Simulation summary

[r²SCAN+rVV10 on rev-vdW-DF2 geometries] bare Al(111), ordered monolayer of the phosphonic acid C8H19O3P (R-PO(OH)2 → RPO3* + H2, R = octyl), 4.84 molecules per nm², 1 per cell (remark: not checked against measurements): work function of the surface without the monolayer = 4.21 eV
[r²SCAN+rVV10] Cl adsorbed on clean Ta(110), coverage 4.3 nm⁻², lateral cell area of 0.92 nm²: mean Bader charge before modification of surface Ta bonded to 1 Cl of the added atoms = -0.12 e, mean net atomic charge (Bader) after modification, surface Ta with 1 added Cl neighbours = 0.11 e, initial mean bond distance to back-bonded Ta neighbors, intact bonds, for surface Ta that takes up 1 added Cl = 2.825 Å, average backbond length to Ta after the modification for surface Ta bound to 1 of the added Cl (intact backbonds only) = 2.832 Å
[rev-vdW-DF2//r²SCAN+rVV10] alpha-AlF3(11-20), ligand transfer F* + HI → I* + HF, which hands I to a top Al atom (originally bonded to 5 F), lateral cell area of 1.39 nm² (remark: not checked against measurements): adsorption energy before reaction (negative if bound) = -0.50 eV, ΔE_rxn (separated reactants → separated products) = 0.38 eV, reaction energy from the separated reactants to the adsorbed products, before desorption = -0.53 eV, ΔE_des of the gaseous product = 0.91 eV
[r²SCAN ΔSCF on r²SCAN+rVV10 geometries] low-cristobalite SiO2 (101) facet terminated by single silanols at 4.9/nm², O atom (in C4H12NO3Si; bonded to H and O; donating an H bond to O) of the adsorbed product of the step O-SiH2(NEt2)* + O3 → O-SiH2(NEtCHMe-OOOH)* (earlier: SiH2(NEt2)2 binds at O-H and loses NEt2 as HNEt2), θ = 0.61 nm⁻² (remark: not checked against measurements; the product may have lower forms): initial-state contribution to the O 1s core-level shift relative to O bonded to O in gas-phase O3 = -0.90 eV
[transition-state theory with Eckart tunneling on r²SCAN-D4//ωB97X-D3(BJ)] vapor-phase conversion of InCl3 and SiH(CH3)3 into InHCl2 and SiCl(CH3)3 by exchange of ligands (remark: not checked against measurements): log₁₀[k_∞(100 °C)/(cm³ molec⁻¹ s⁻¹)] = -20.6, log₁₀[k_∞(200 °C)/(cm³ molec⁻¹ s⁻¹)] = -19.3, log₁₀[k_∞(300 °C)/(cm³ molec⁻¹ s⁻¹)] = -18.5, log₁₀[k_∞(400 °C)/(cm³ molec⁻¹ s⁻¹)] = -17.9
[harmonic transition-state theory on RPBE//rev-vdW-DF2] decomposition of chemisorbed or physisorbed RuCl2 to surface-bound RuCl and Cl on Al/Ru-terminated RuAl(110) (remark: the barrier may be too low, as DFT didn't follow the whole path): decadic logarithm of the forward rate coefficient in s⁻¹ at 200 °C = 8.3, decadic logarithm of the forward rate coefficient in s⁻¹ at 300 °C = 9.0, decadic logarithm of the forward rate coefficient in s⁻¹ at 400 °C = 9.5, lg(k_rev/s⁻¹) at 300 °C, site-normalised, unit coverages = 5.5
[r²SCAN+rVV10] adsorbate-free GaAs(110), reaction NH3 → NH2* + H* (dissociative adsorption), 1.35 nm² slab cell (remark: this method missed its lab check on barriers): energy barrier measured from the adsorbed state = 2.11 eV, energy of the transition state above the separated reactants = 0.77 eV, reverse barrier = 0.54 eV
[r2SCAN] alpha-Ge, Al–P complex (AlGe–PGe), at the measured lattice, charge 0, C3v symmetry, atom: the defect's P, with 3 Ge and 1 Al as neighbours: on-site force constant along the stiffest axis (all other atoms fixed) = 11.6 eV/Å², on-site force constant along the intermediate principal axis (all other atoms fixed) = 10.7 eV/Å², smallest eigenvalue of the on-site force-constant matrix with all other atoms held fixed = 10.7 eV/Å²